GGA-PBEsol gives S on Ge's site next to interstitial O in diamond-cubic Ge [Fd-3m] (at the measured lattice, charge +2, Cs symmetry, local vibrational mode: the highest of 3, an asymmetric Ge-O-Ge stretch) a harmonic wavenumber for a supercell of 64 lattice sites with single-k-point sampling of 810 cm^-1.
r2SCAN+rVV10 predicts that a C atom (in C2H7O2Si; bonded to 3 H and Si) of the adsorbed product of the step O-SiMe(OMe)2* + H2O → O-SiMe(OH)(OMe)* + MeOH (earlier: SiMe(OMe)3 binds at O-H and loses OMe as MeOH) on amorphous SiO2 with 4.1 OH groups/nm² (coverage 0.69 per nm²) (remark: one small patch, and a learned potential made the glass; the surface is metastable, as it has a lower form; the product may have lower forms) has a length of the C–H bond of 1.09 angstrom, a length of the C–Si bond of 1.84 angstrom and a vertical offset Δz from the highest non-H atom of the pre-adsorption surface of 2.2 angstrom.
r2SCAN-D4//ωB97X-D3(BJ) predicts that the gas-phase protolysis Si(CH3)3(N(CH3)2) + CH3C(O)OH → Si(CH3)3(OC(CH3)(O)) + HN(CH3)2 has an enthalpy change from reactants to products at 298 K of -51.2 kJ mol⁻¹.
BEEF-vdW on rev-vdW-DF2 geometries predicts that an ordered monolayer of the phosphonic acid C12H27O3P (R-PO(OH)2 → RPO3H* + ½ H2, R = dodecyl) on bare Ag(111) (3.97 molecules per nm², 2 per cell) (remark: not checked against measurements) has an average reaction energy per adsorbate (uncoated surface and gas as reference, negative = favourable) of -1.53 eV.
rev-vdW-DF2 gives SiH3CH3(ads) → SiH2CH3(ads) + H(ads) on RhSi(011) (MnP structure, b < a < c), Si termination, Si precoverage 12.6 nm⁻² (1.58 nm² cell) (remark: this method missed its lab check on clean surfaces' barriers; the search may have missed a lower arrangement of the layer) an E_a from the adsorbed reactant of 0.59 eV, an E_a of the reverse step, with the products adsorbed apart as the reference of 1.34 eV and a transition-state energy relative to the gas-phase reactant of 0.24 eV.
ωB97M-V//r2SCAN+rVV10 predicts that ZnEt2 adsorbed on 4H-SiC(000-1), with one H on each top C atom (coverage 1.02 per nm², intact) (remark: not checked against measurements) has an adsorbate binding energy E_b (more negative = stronger binding) of -0.57 eV.
r2SCAN+rVV10//rev-vdW-DF2 gives H2 adsorbed on Ru/Si-terminated CsCl-type RuSi(110) precovered with 14.4 H per nm² (0.97 nm² cell) (remark: the same calculation in rev-vdW-DF2 missed its lab check on clean surfaces; it binds differently on the clean surface) a weakening of adsorption relative to the clean surface (positive if weaker) of 0.43 eV.
transition-state theory with Eckart tunneling on PBE0-D3(BJ)//ωB97X-D3(BJ) predicts that the gas-phase protolysis Hf(N(CH3)2)3Cp + CH3OH → Hf(N(CH3)2)3(CH3O) + CpH (remark: the same calculation in ωB97M-V missed its lab check on rates; part of the path wasn't followed, so the barrier may be higher) has a log10 k_HPL at 100 °C (k in cm³/molecule/s) of -21.0, a log10 k_HPL at 200 °C (k in cm³/molecule/s) of -19.7, a log10 k_HPL at 300 °C (k in cm³/molecule/s) of -18.9 and a log10 k_HPL at 400 °C (k in cm³/molecule/s) of -18.2.
ωB97M-V//ωB97X-D3(BJ) gives the gas-phase protolysis Ir(acac)3 + CH3OH → Ir(CH3O)(acac)2 + Hacac (Hacac: acetylacetone (enol), acac: acetylacetonate) (remark: this method missed its lab check on transition metals' reaction enthalpies) an enthalpy change from reactants to products at 298 K of 173.0 kJ mol⁻¹, a ΔG_r at 1 bar and 100 °C of 154.5 kJ mol⁻¹, a ΔG_r at 1 bar and 200 °C of 149.0 kJ mol⁻¹, a ΔG_r at 1 bar and 300 °C of 143.5 kJ mol⁻¹ and a ΔG_r at 1 bar and 400 °C of 137.9 kJ mol⁻¹.
binary-encounter-Bethe (BEB) theory on Hartree-Fock orbitals with an ωB97M-V threshold gives gaseous FeOF2 (name: difluorooxoiron) (remark: not checked against measurements; its ionization threshold is unsure) an electron-impact total ionization cross section (TICS) at 12 eV of 0.00149 Å² and an electron-impact total ionization cross section (TICS) at 15 eV of 0.0662 Å².
HSE06-D3(BJ)//r2SCAN+rVV10 with a CCSD(T) cluster correction predicts that the reaction N-SiH(NH2)(NMe2)* + NH3 → N-SiH(NH2)2* + HNMe2 (co-reactant's ligand exchange; following N-H* + SiH(NMe2)3 → N-SiH(NMe2)2* + HNMe2 and then N-SiH(NMe2)2* + NH3 → N-SiH(NH2)(NMe2)* + HNMe2; the grafted Si is bonded to one NH of the surface) on (0001)-oriented beta-Si3N4 with surface concentrations of 6.0 NH2/nm2 and 6.0 NH/nm2 (1.50 nm² cell) (remark: not checked against measurements) has an energy of adsorption of the unreacted species (exothermic taken as negative) of -0.34 eV, a reaction energy after byproduct desorption, relative to the separated reactants of 0.17 eV, a ΔE_rxn from separated reactants to products still adsorbed on the surface of -0.21 eV and a desorption energy of the gaseous byproduct of 0.37 eV.
r2SCAN molecular dynamics gives the recoil ejection of AlH from the surface of initially bare Al(111), then modified (added H: 7.3 per nm²) (kick along the outward normal to the group AlH as a whole, which has 2 Al-Al and 3 Al-H bonds to the surface and whose Al lies 1.58 Å below the highest atom, 0.83 nm² cell at 0 K) (remark: not checked against measurements) an estimated outward translational kinetic energy of emitted AlH4 far from the surface, given a recoil of 4.185 eV of 0.24 eV and an estimated outward translational kinetic energy of emitted AlH4 far from the surface, given a recoil of 6.975 eV of 3.23 eV.